DFT results

Crystal & Space group & Method & Remark & Electron effective mass m* [m_0] \\
\hline
magnesium hexafluorotitanate & Fm$\bar{3}$m & r2SCAN & doubtful & 6.21 \\
Mg3Ge2CN6 & C2/m & HLE17 & - & 0.49 \\
KGeSb & P63mc & r2SCAN-L & - & 0.09 \\
NaLaTe$_2$ & R$\bar{3}$m & HSE06 & - & 0.45 \\